Calculated properties

[r²SCAN-D4//ωB97X-D3(BJ)] gas-phase ion-pair formation e⁻ + Ge(NMe2)2 → Ge(NMe2)⁻ + NMe2⁺ (rearranged) + e⁻ (remark: not checked against measurements; a ground state's spin is unsure): reaction threshold energy from thermochemistry at 0 K = 8.23 eV
[r²SCAN molecular dynamics] amorphous SiO2 bearing OH, reconstructed and then loaded with 2.8 HCl per square nanometre, recoil ejection of Cl from the surface, kick along the outward normal to the Cl atom, which has no covalent bonds to the surface and lies 0.25 Å below the highest atom, 1.45 nm² cell at 0 K, one trajectory after a recoil of 1.915 eV (remark: may be off, as the trajectory didn't conserve energy well; a learned potential made the glass): change in potential energy ΔU at t = 16.3 fs = 0.21 eV, change in potential energy ΔU at t = 34.3 fs = 0.56 eV, change in potential energy ΔU at t = 55.3 fs = 0.83 eV, change in potential energy ΔU at t = 88.3 fs = 0.96 eV, change in potential energy ΔU at t = 119.8 fs = 1.00 eV, change in potential energy ΔU at t = 149.8 fs = 1.09 eV
[LAK on r²SCAN geometries] Ga-Zn-O in the amorphous phase (Ga:Zn at. ratio 5:1), O atom (bonded to 3 Ga; 3.88 Å from the defect) at an O vacancy holding one H (charge +1; as H on metal; the missing O was bonded to 2 Ga and 1 Zn; nearest metals Ga at 1.8 Å, Ga at 2.2 Å, Zn at 2.4 Å, Ga at 2.9 Å and Ga at 3.1 Å) (remark: such values missed their lab check; a learned potential made the glass): nuclear quadrupole coupling constant C_Q of ¹⁷O = 5.66 MHz
[DFT (LDA)] B3 (zinc blende) Al0.67Sc0.33N with 2.08% of the anion sites substituted by As, relaxed lattice parameters and positions (zero stress), one Al32Sc16N47As SQS, no configurational averaging (remark: not checked against measurements): energy relative to the wurtzite phase = 106.2 meV per formula unit